Calculated properties

MACE-MPA-0 (machine-learned potential) gives a neutral S vacancy (site 1 of 3) in NbWS3Se (space group P3m1) (24-atom cell, from the pure elements) (remark: doubtful: it includes the strain energy of another functional's geometry) a formation energy of 3.1 eV.

DFT (PBEsol) predicts that RhCo(10-10) (space group P63/mmc, hexagonal) (6.8 Å film) has a DOS near E_F (about ±0.2 eV) of 1.449 states/eV per atom, a spin polarization near the Fermi level of -16.47 % and a highest spin magnetic moment among all atomic sites of 1.834 μB.

DFT (r2SCAN) predicts that TaNbN2 (space group P-6m2) has a DOS near E_F (about ±0.4 eV) of 0.164 states/eV per atom.

PET-OMat-S (machine-learned potential) predicts that Ga5NP3As(100) (space group Imm2, orthorhombic) (5.6 Å film) has a surface energy γ of 0.7 J/m².